First-principles data

In$_3$ZnMg$_4$ in #123 by r2SCAN meta-GGA => interband ε$_2$ at 0.5 eV 56, interband ε$_2$ at 0.75 eV 15, interband ε$_2$ at 1 eV 12, interband ε$_2$ at 1.25 eV 40, interband ε$_2$ at 1.5 eV 20, interband ε$_2$ at 2 eV 27
IrFeTi$_4$ in #123 by r2SCAN meta-GGA => unscreened Drude plasma energy 3.73 eV, lowest bare plasma energy over all polarisations 2.87 eV, lowest bulk plasmon energy 10.57 eV, fraction of incident sunlight absorbed by an opaque specimen 42 %, daylight transmission at 10 nm thickness 14 %, spectral width of the hyperbolic regime 0.00 eV